PET-OMat-S (machine-learned potential) gives WTiN in Pmn2_1, No. 31 a formation energy of -0.86 eV atom⁻¹.